{"compound": "Cu5Pd6Sb", "space_group": "Cmmm, No. 65", "method": "DFT-r2SCAN", "states at the Fermi level per eV per atom of its element (Pd 4d)": 0.21, "states at the Fermi level per eV per atom of its element (Cu 3d)": 0.14, "states at the Fermi level per eV per atom of its element (Sb 5s)": 0.082, "states at the Fermi level per eV per atom of its element (Sb 5p)": 0.46}
{"compound": "TmDyRb2Se4", "space_group": "P2/m, No. 10", "method": "r²SCAN+rVV10", "electron effective mass [electron masses]": 0.52}